DFT results

RPBE//r2SCAN+rVV10 run on silanol-terminated alpha-quartz SiO2 (0001) surface, 9.7 OH nm⁻², all geminal, etch step (*O)SiF3 + HF(g) + H2O(g) → *OH + H2O(g) + SiF4(g) (HF breaking the last Si-O back bond, with H2O as the proton's relay; once the site has reacted with 1 HF), surface area of 1.44 nm² per cell (remark: r2SCAN+rVV10 missed its lab check on barriers; a higher saddle may lie on the way) finished: activation barrier relative to the adsorbed state = 1.89 eV, transition state energy with respect to the separated reactants = 1.19 eV, activation energy of the reverse reaction, measured from the adsorbed products = 1.50 eV